Simulation summary

Within DFT-r2SCAN, Ta bulk diffusion in Mo (bcc) (remark: this method missed its lab check) is found to have an activation energy for diffusion (including any defect formation energy) of 4.49 eV. boundary diffusion of Mn in hcp Ru along the (11-21)[1-100] symmetric tilt boundary was studied in RPBE (remark: the same calculation in r2SCAN missed its lab check), where its Ea along [1-100], with any defect formation energy included equals 2.96 eV, its Ea along [11-2-6], with any defect formation energy included equals 2.96 eV, its activation energy difference relative to bulk diffusion, along the easiest direction equals -1.68 eV and its lowest grain-boundary diffusion activation energy relative to bulk, including the segregation energy equals -1.96 eV.